DFT results

Formula; System; Method; Remark; Result
Cl substituting for Ni at the metastable form of the coincidence interface of NiAl(110) with N-terminated wurtzite AlN(000-1); Ni replaced by a solute atom 1.4 Å from the interface, coverage one solute per 0.93 nm², 8 and 11 surface cells matched, relative rotation 12.4°, AlN strained 3.7% and -2.7%; r2SCAN; "not checked against measurements; an idealized interface, with no sites tried inside the AlN; the clean interface may be only metastable; the solute relaxes over 1 Å off that site"; segregation energy from a substitutional site in bulk NiAl (negative if bound) -3.52 eV
Sn-for-Ni substitution at the Σ5 (310)[001] symmetric tilt grain boundary in NiAl of CsCl type; solute on the roomiest Ni site, 0.78 nm² of boundary per solute atom; r2SCAN; not checked against measurements; segregation energy from a substitutional site in bulk NiAl (negative if bound) -1.54 eV
Si substituting for Ni at the coincidence interface of NiAl(110) with two sheets of graphene; substituting for Ni 1.8 Å from the interface plane, one solute atom per 1.04 nm², matched at 9:20 surface cells, rotated by 30°, graphene strained by 0.8% and -1.2%; r2SCAN+rVV10; "not checked against measurements; an idealized interface, with no sites tried inside the graphene; an atom of the other material was displaced; the solute relaxes over 1 Å off that site"; segregation energy from a substitutional site in bulk NiAl (negative if bound) -1.75 eV
S substituting for Ni at the coincidence interface of NiAl(110) with O-terminated α-quartz SiO2(0001); substituting on the most open Ni site, one solute atom per 1.74 nm², matched at 15:8 surface cells, rotated by 30°, SiO2 strained by 2.9% and 0.8%; r2SCAN; "not checked against measurements; an idealized interface, with no sites tried inside the SiO2; the partner has distorted"; segregation energy from a substitutional site in bulk NiAl (negative if bound) -3.33 eV
nickel substituted for aluminum at the coincidence-site-lattice (CSL) interface of NiAl(110) and Ru(0001); substituting on the most open Al site, one antisite atom per 0.93 nm², matched at 8:15 surface cells, rotated by 30°, Ru strained by -0.2% and -2.2%; r2SCAN; "not checked against measurements; an idealized interface, with no sites tried inside the Ru"; segregation energy from a substitutional site in bulk NiAl (negative if bound) 0.16 eV
Cl substituting for Ni at the coincidence interface of NiAl(110) with bcc Ta(110); one impurity atom per 0.70 nm², near-coincidence match of 2:3 surface cells, in-plane rotation 0°, misfit accommodated by straining the tantalum 0.1% and 0.1%; r2SCAN; "not checked against measurements; an idealized interface, with no sites tried inside the Ta; the solute relaxes over 1 Å off that site"; segregation energy from a substitutional site in bulk NiAl (negative if bound) (most stable site) -1.71 eV
Ni substituting for Al at the coincidence interface of NiAl(110) with Ta-terminated WC-type TaN(0001); substituting on the most open Al site, one antisite atom per 1.51 nm², matched at 13:20 surface cells, rotated by 16.1°, TaN strained by 1.5% and -0.6%; r2SCAN; "not checked against measurements; an idealized interface, with no sites tried inside the TaN"; segregation energy from a substitutional site in bulk NiAl (negative if bound) -0.35 eV